When the aqueous MoO2(OH)-OMoO2OH + NH3 reaction (Mo–O cleavage, MoO3 cluster model) (3 extra explicit H2O, [etchant] = 1 M, incoming ligand coordinates to the metal first) is calculated with r2SCAN-D4/SMD//B3LYP-D4 (remark: this method missed its lab check; the change with temperature is unreliable; the metal has fewer neighbors than in many solids, so may react far more easily than its film; the metal may hold too few waters; ωB97M-V's barriers on metals are below measured ones; forms with a further bridge, which can be much lower, were left out), the log10 of the per-bond transition state theory rate in s⁻¹ at 80 °C in 1 M etchant is 1.8. When an Ir interstitial defect in alpha-quartz SiO2 (P3221) (most stable geometry for each charge state) is calculated with DFT (r2SCAN) (remark: not checked against measurements), the defect relaxation volume for q = 0 is 28.9 Å3. When an ordered monolayer of the carboxylic acid C7H6O2 (R-COOH → RCOO* + ½ H2, R = phenyl) on bare Ru(0001) (3.97 molecules per nm², 2 per cell) is calculated with rev-vdW-DF2, the mean number of adsorbate–substrate bonds is 2 per molecule and the average O–Ru bond length (molecule–surface) is 2.08 Å. When the reaction IrCp(CO)2(g) + 5 HCOOH(g) → Ir(s) + 12 CO(g) + 15/2 H2(g) is calculated with ωB97M-V with measured sublimation enthalpies (remark: this method missed its lab check), the enthalpy of reaction at 298 K is 7.99 eV. When an In atom (bonded to 6 O; 2.94 Å from the defect) at interstitial H (charge -1; as H on metal; nearest metals Ga at 1.8 Å, In at 2.0 Å, Ga at 2.9 Å, In at 2.9 Å and In at 3.0 Å) in InGaZnO4 with an amorphous structure is calculated with DFT (r2SCAN) (remark: not checked against measurements; a learned potential made the glass; usually not the lowest form at this charge; without the cell's charged background, about 0.2 eV higher per unit of positive charge; with the core hole its sign may differ), the In 1s binding energy shift in the initial-state approximation, relative to the In mean in the pristine film is 0.10 eV and the ΔEB(In 1s, initial state) with respect to the same site in the defect-free cell is -0.01 eV. We ran PBE0-D3(BJ)//ωB97X-D3(BJ) on the gas-phase ion-pair formation e⁻ + Fe(OH)(Me-amd) → Fe(Me-amd)⁺ + OH⁻ + e⁻ (Me-amd: N,N'-dimethylacetamidinato) (remark: not checked against measurements) and found that its 0 K thermochemical threshold energy is 8.86 eV. When HfO2 in the tetragonal P42/nmc phase (epitaxially strained to the (101) plane of the polar phase at -1% biaxial strain, in its own lowest-energy orientation) is calculated with DFT (LDA) (remark: not checked against measurements), the calculated electronic band gap is 4.43 eV. When the carbon-depositing step CH2C(O)CHC(C)O* → CH2C(O)CHCO* + C* on the (0001) face of cobalt is calculated with harmonic transition-state theory on RPBE//rev-vdW-DF2, the base-10 logarithm of the forward reaction rate constant in s⁻¹ at 200 °C is 4.3, the base-10 logarithm of the forward reaction rate constant in s⁻¹ at 300 °C is 6.0, the base-10 logarithm of the forward reaction rate constant in s⁻¹ at 400 °C is 7.2 and the log10 of the site-normalized backward rate constant in s⁻¹ at unit coverages, 300 °C is 7.3. When O interstitial near the amorphous HfO2/amorphous InGaZn4O7 interface (in amorphous HfO2, 4.3 Å away from interface 1, relaxed coordination 2 × Hf + 1 × O in charge state +2 and 3 × Hf in charge state -2) is calculated with hybrid DFT (HSE06) (remark: one site in one model), the total spin magnetic moment (q = +1) is 1 Bohr magnetons, the shortest bond length of the O atom, to O, charge state +1 is 1.295 Å, the IAO charge on the oxygen atom (q = +1) is -0.18 e and the Hirshfeld spin population of the most spin-polarized atom, O, charge state +1 is 0.50 Bohr magnetons. We ran LAK on hexagonal Ba3Al5 (P63/mmc) (DFT-r2SCAN optimised crystal structure) and found that its average Fermi velocity is 4.46 ×10⁵ m/s. When AlMe3 adsorbed on GaN(0001), with NH2 on three in four of the top Ga atoms and NH3 on the rest (molecular adsorption, coverage 0.95 nm⁻²) is calculated with r2SCAN+rVV10 (remark: the slab has an unscreened polarization field), the deformation energy of the substrate is 0.41 eV, the adsorbate distortion energy is 0.56 eV, the E_int between the deformed adsorbate and surface is -2.12 eV and the nonlocal dispersion component of E_ads is -0.36 eV. We ran hybrid DFT (HSE06) on substitutional Y on the La site in hexagonal La2O3 (P-3m1) (each chemical potential set to the energy per atom of the pure element) (remark: a hybrid suits this metal reservoir poorly; not checked against measurements) and found that its E_form (EF at midgap) is -0.11 eV, its favoured charge state with the Fermi energy at the middle of the band gap is 0.00 e and its E_form at the VBM (q = 0) is -0.11 eV. We ran HSE06-D3(BJ) on r2SCAN+rVV10 geometries on a parallel bilayer of MoSi2N4 midway between AbBcBbA BcCaCcB and AbBcBbA CaAbAaC stacking (stacking listed bottom to top, anions in uppercase) (remark: not checked against measurements; sensitive to the layer spacing, which this method didn't relax) and found that its energy relative to AbBcBbA BcCaCcB stacking is 17.11 meV per unit cell. We ran DFT (r2SCAN) on Al2O3 (R-3c) (corundum-type structure, in compression along [0001], other stresses relaxed) (remark: on a k-mesh that may miss the band edges) and found that its calculated band gap at 10% compressive strain is 6.36 eV, its calculated band gap at 12% compressive strain is 6.04 eV, its calculated band gap at 14% compressive strain is 5.68 eV, its calculated band gap at 16% compressive strain is 5.29 eV, its calculated band gap at 18% compressive strain is 4.86 eV and its calculated band gap at 20% compressive strain is 4.40 eV. We ran HISS on Ca on Si's site in 4H-SiC (P63mc) (on the quasi-cubic site of Si, net spin 2 μB at charge 0 and 1 μB at charge -1) (remark: the spin is unsure; such values missed their lab check) and found that its reorganisation energy λ for q = 0, starting at the q = -1 equilibrium geometry is 0.49 eV, its Huang–Rhys factor on the q = 0 potential energy surface, starting from the q = -1 structure is 8.5, its ħω_eff, charge state q = 0, along the 0/-1 configuration coordinate is 52 meV, its reorganisation energy λ for q = -1, starting at the q = 0 equilibrium geometry is 0.51 eV, its Huang–Rhys factor on the q = -1 potential energy surface, starting from the q = 0 structure is 8.5 and its ħω_eff, charge state q = -1, along the 0/-1 configuration coordinate is 54 meV. We ran DFT (r2SCAN) on a Si dangling bond (backed by three Si, a model of the Pb1 centre) near the interface of Si(001)/Si4O5N2 interface (1.0 Å into the Si from interface 2, total charge 0, reaction: Si• + H2O → Si-OH + H) (remark: one path at one site in one model; the bonds that change differ from those named; the released atom ends up bonded, not free; not checked against measurements) and found that its activation energy for the reverse reaction, Ea,r is 0.53 eV.